Calculated properties

Si(100)-(2×1), with one H on each dimer atom, etch step H2O2(g) → H2O (near the surface, with no covalent bond to it) + O (on its neighbour Si and the site's own Si), with the surface's Si-Si (the named bond) parted (the first reaction of H2O2 near the Si-Si back bond of (*Si)2SiF2; once the site has reacted with 1 HF), 1.18 nm² cell by HSE06-D3(BJ)//r²SCAN+rVV10 with a CCSD(T) cluster correction (remark: not checked against measurements) → adsorption energy of the reactant in the initial state, negative when bound -0.29 eV, energy of the product relative to the separated reactants -5.75 eV